First-principles data

## monoclinic zirconium(IV) oxide in P21/c, vacant Zr site paired with a substitutional Cl impurity at the O site, charge -3, on the O site with 3 Zr at 2.05 to 2.16 Å, atom: Zr with 6 O at 2.06 to 2.26 Å and 1 Cl at 2.59 Å, 2.6 Å from the defect
PBEsol ΔSCF on r2SCAN geometries results
remark: such values missed their lab check, which had only other elements
ΔBE(Zr 3d) vs. defect-free bulk: -0.47 eV